Simulation summary

When YPO4 (xenotime) is measured, the refractive index is 1.72 (at 589 nm, mineral). When YPO4 (xenotime, I41/amd) is measured, the size of the birefringence is 0.095 (at 589 nm).
Q: What does DFT (r2SCAN) give for yttrium phosphate (space group P2_1/c)?
A: The optical dielectric constant is 3.28, the ε_0 − ε_∞ is 8.39, the RI is 1.81, the birefringence is 0.059, the below-bandgap Fresnel reflectance is 0.083 and the electronic polarisability is 7.01 Å³ per formula unit.

Task: estimate the DFT (r2SCAN) result for SrAgAlF6 (space group P-31c) (remark: has imaginary modes).
Answer: optical dielectric constant 2.16, RI 1.47, birefringence 0.036, below-bandgap Fresnel reflectance 0.036, electronic polarisability 8.77 Å³ per formula unit and highest infrared-active longitudinal optical mode frequency 647 cm⁻¹

Task: estimate the r2SCAN and r2SCAN+rVV10 result for CsCu2Cl3 (space group Cmcm) (remark: has imaginary modes).
Answer: optical dielectric constant 3.30, RI 1.82, birefringence 0.112, below-bandgap Fresnel reflectance 0.084, electronic polarisability 15.4 Å³ per formula unit and highest infrared-active longitudinal optical mode frequency 290 cm⁻¹

Task: estimate the r2SCAN and r2SCAN+rVV10 result for GaC4N2H4Cl3 (space group C2/c).
Answer: optical dielectric constant 2.91, ε_0 − ε_∞ 1.69, RI 1.71, birefringence 0.123, below-bandgap Fresnel reflectance 0.068 and electronic polarisability 18.1 Å³ per formula unit

Task: estimate the r2SCAN and HSE06 result for CrBe2 (space group P63/mmc).
Answer: optical dielectric constant 20.6, ε_0 − ε_∞ 1.60, RI 4.54, birefringence 0.236, below-bandgap Fresnel reflectance 0.408 and electronic polarisability 5.89 Å³ per formula unit

Q: What does r2SCAN and HSE06 give for Ag(O2)F (space group C2221)?
A: The optical dielectric constant is 3.57, the ε_0 − ε_∞ is 4.11, the RI is 1.89, the birefringence is 0.423, the below-bandgap Fresnel reflectance is 0.095 and the electronic polarisability is 6.36 Å³ per formula unit.

Q: What does DFT (r2SCAN) give for BaCu2Se2 (space group I4/mmm)?
A: The optical dielectric constant is 9.35, the ε_0 − ε_∞ is 13.7, the RI is 3.06, the birefringence is 0.063, the below-bandgap Fresnel reflectance is 0.257 and the electronic polarisability is 18.9 Å³ per formula unit.

Measurements on Zn2SiO4 (Imma) find a refractive index of 1.75 (beta (modified spinel), at 589 nm, least principal value). Measurements on Zn2SiO4 (phase not stated) find a size of the birefringence of 0.009 (at 589 nm, biaxial form).
Task: estimate the hybrid DFT (HSE06) result for Zn2SiO4-V (space group Imma).
Answer: optical dielectric constant 3.46, RI 1.86, birefringence 0.021, below-bandgap Fresnel reflectance 0.090 and electronic polarisability 7.44 Å³ per formula unit

Task: estimate the DFT (r2SCAN) result for Rb2Pb(SeO4)2 (space group R-3m) (remark: has imaginary modes).
Answer: optical dielectric constant 3.07, RI 1.75, birefringence 0.092, below-bandgap Fresnel reflectance 0.075, electronic polarisability 20.7 Å³ per formula unit and highest infrared-active longitudinal optical mode frequency 928 cm⁻¹

Q: What does DFT (r2SCAN) give for BaCa2F6 (space group C2/m)?
A: The optical dielectric constant is 1.98, the ε_0 − ε_∞ is 4.93, the RI is 1.41, the birefringence is 0.021, the below-bandgap Fresnel reflectance is 0.029 and the electronic polarisability is 10.2 Å³ per formula unit.

Q: What does DFT (r2SCAN) give for Y3InO6 (space group Cmc2_1)?
A: The optical dielectric constant is 4.12, the ε_0 − ε_∞ is 11.6, the RI is 2.03, the birefringence is 0.089, the below-bandgap Fresnel reflectance is 0.116 and the electronic polarisability is 16.8 Å³ per formula unit.

Task: estimate the hybrid DFT (HSE06) result for Sr2InSbSe5 (space group Cmc2_1).
Answer: optical dielectric constant 7.93, RI 2.82, birefringence 0.381, below-bandgap Fresnel reflectance 0.227 and electronic polarisability 41.5 Å³ per formula unit